Computed values

Pb₄CaSe₅ in I4/m, tetragonal, temperature: 600, bands: hse06, carriers: electrons, doping: 19 / phonons at Γ and the response to a field (r²SCAN+rVV10) / relative permittivity ε_r (static, AMSET input): 75.5 / effective polar-mode energy E_po: 19 meV
CuSbTe₂ (copper antimony ditelluride) in P3m1, trigonal / phonons at Γ and the response to a field (r²SCAN+rVV10) / relative permittivity ε_r (static, AMSET input): 201.1 / effective polar-mode energy E_po: 15 meV
Sn₄GaInK₂ in Cc, monoclinic, temperature: 900, bands: hse06, carriers: electrons, doping: 19 / phonons at Γ and the response to a field (r²SCAN+rVV10) / relative permittivity ε_r (static, AMSET input): 22.0 / effective polar-mode energy E_po: 9 meV
Ge₃SiTe₆ in P1, triclinic / phonons at Γ and the response to a field (r²SCAN+rVV10) / relative permittivity ε_r (static, AMSET input): 10.8 / effective polar-mode energy E_po: 16 meV
Pb2PoTe in Fd-3m, temperature: 300, bands: hse06, carriers: holes, doping: 19 / phonons at Γ and the response to a field (r²SCAN+rVV10) / relative permittivity ε_r (static, AMSET input): 429.5 / effective polar-mode energy E_po: 13 meV
CuTeCl₅ in C2, monoclinic, temperature: 300, bands: hse06, carriers: electrons, doping: 19 / phonons at Γ and the response to a field (r²SCAN+U+rVV10) / relative permittivity ε_r (static, AMSET input): 9.7 / effective polar-mode energy E_po: 28 meV
Cu3TaTe4 in P-43m, temperature: 300, bands: hse06, carriers: holes, doping: 19 / phonons at Γ and the response to a field (r²SCAN+rVV10) / relative permittivity ε_r (static, AMSET input): 9.1 / effective polar-mode energy E_po: 17 meV
Li5SrMgBi2Sb in R3m, temperature: 600, bands: hse06, carriers: electrons, doping: 19 / phonons at Γ and the response to a field (r²SCAN+rVV10) / relative permittivity ε_r (static, AMSET input): 20.1 / effective polar-mode energy E_po: 25 meV